Formula & Space group & System & Theory & Result & experiment \\
\hline
gallium antimonide (GaSb) & - & nanosheet & r²SCAN & lowest optical phonon frequency at Γ (imaginary shown as negative) 51.60 1/cm & - \\
cubic silver oxide & - & [110] axis strained by +1.5%, remaining dimensions unchanged & PET-MAD-S 1.6 (machine-learned potential) & lowest optical phonon frequency at Γ (imaginary shown as negative) 41.36 1/cm & - \\
chalcopyrite AgGaSe2 & I-42d & -2.4% biaxial strain in the (001) plane & CHGNet 0.3.0 (machine-learned potential) & lowest optical phonon frequency at Γ (imaginary shown as negative) 23.76 1/cm & - \\
Ge3Si & R3m & biaxial ε∥ = +1.2%, (11-20) plane & SevenNet-0 (machine-learned potential) & lowest optical phonon frequency at Γ (imaginary shown as negative) 73.25 1/cm & - \\
Ge5Si4Sn & I-4m2 & - & PBEsol & lowest optical phonon frequency at Γ (imaginary shown as negative) 49.22 1/cm & - \\
Sc2In2AlN5 & Cm & - & PBEsol & lowest optical phonon frequency at Γ (imaginary shown as negative) 119.9 1/cm; average electronic part of the relative permittivity 8.587; polarization-averaged long-wavelength refractive index 2.930 & - \\
ceria (CeO2) & I41/amd & - & LDA & lowest optical phonon frequency at Γ (imaginary shown as negative) 111.1 1/cm; average electronic part of the relative permittivity 5.773 & CeO2 (fluorite, Fm-3m): electronic permittivity = 5.31 \\
AsCd2Cl & R-3m & - & PET-OMAD-S (machine-learned potential) & lowest optical phonon frequency at Γ (imaginary shown as negative) -38.38 1/cm & - \\